First-principles data

Crystal & Symmetry & System & Theory & Net moment [μB/atom] \\
\hline
InCoSc$_2$ & P4/mmm & (100) biaxial strain, ε = -1.5% & DFT-r2SCAN & 0.24 \\
Ir$_3$Mn & P2/m & - & DFT-PBEsol & 0.00 \\
RuMn$_2$Ti$_3$ & P4/mmm & - & DFT-PBEsol & 0.16 \\
MoSrF$_6$ & I4/m & - & DFT-HSE06 & 0.25 \\